DFT results

Within LDA, cubic AgTe3 (space group #229) (-1.5% uniaxial strain along [111]) is found to have an energy relative to the unstrained cell of 0.774 meV/atom and a uniaxial stress, positive in tension of -0.598 GPa.

orthorhombic Ba2BiNbO6 (space group #38) was studied in MACE-MPA-0 (machine-learned potential), where its lowest optical phonon at the zone centre (negative if imaginary) equals 20.28 cm⁻¹.

BiRuO3 (space group R3c) was studied in MACE-MPA-0 (machine-learned potential), where its lowest optical phonon at the zone centre (negative if imaginary) equals 89.59 cm⁻¹.

C49 TiSi2 (space group Cmcm) (+0.75% uniaxial strain along [010]) was studied in PBEsol, where its density of states within about 0.2 eV of the Fermi level equals 0.263 states/eV per atom, its energy relative to the unstrained cell equals 0.375 meV/atom and its uniaxial stress, positive in tension equals 1.386 GPa.

Within PBEsol, monoclinic Pt3PdGeSi3 (space group #6) (-0.5% biaxial strain in the (100) plane) is found to have a density of states within about 0.2 eV of the Fermi level of 0.238 states/eV per atom, an energy relative to the unstrained cell of 0.572 meV/atom and a mean in-plane stress, positive in tension of -1.270 GPa.

Within PBE, orthorhombic BaGaAlTe4 (space group #23) is found to have a lattice constant a of 6.760 Å, a lattice constant b of 8.643 Å, a lattice constant c of 8.699 Å, a density of 4.864 g/cm³ and a mean distance to the nearest neighbour of 2.799 Å.

Within PBE, rhombohedral ordered PbS0.5Se0.5 (space group #166) (+0.75% biaxial strain in the (0001) plane) is found to have a lattice constant a of 4.354 Å, a lattice constant c of 21.02 Å, a density of 7.585 g/cm³, a mean distance to the nearest neighbour of 3.045 Å, a shortest distance from Se to its first shell of neighbours of 3.103 Å and a longest distance from Se to its first shell of neighbours of 3.103 Å.

Within PBEsol, monoclinic In2AlP2As (space group #8) (-1% uniaxial strain along [010]) is found to have a longest distance from Al to its first shell of neighbours of 2.452 Å and a mean transverse strain of 0.277 %.

Within PBEsol, HfSn2SiO8 (space group Pmmm) (+1% biaxial strain in the (001) plane) is found to have a theoretical smallest direct gap of 1.435 eV.

Within PBE, orthorhombic TaW2CN2 (space group #38) (on the lattice of VW2CN2) is found to have a density of states within about 0.2 eV of the Fermi level of 0.310 states/eV per atom.

Within MACE-MPA-0 (machine-learned potential), monoclinic TaNbO5 (space group #6) (remark: doubtful) is found to have a volume of 14.3 Å³/atom.

monoclinic Pt5CoSi2Ge (space group #6) (-1% biaxial strain in the (001) plane) was studied in PBEsol, where its lattice constant a equals 6.253 Å, its lattice constant b equals 3.562 Å, its lattice constant c equals 6.430 Å, its density equals 15.37 g/cm³, its mean distance to the nearest neighbour equals 2.387 Å and its shortest distance from Co to its first shell of neighbours equals 2.313 Å.